Computed values

- PtSn3O8 (Pmn21): r2SCAN+rVV10 volume 12 A^3/atom
- CdFeNi₄ (F4̄3m, no. 216): r²SCAN theoretical band gap 0.0 eV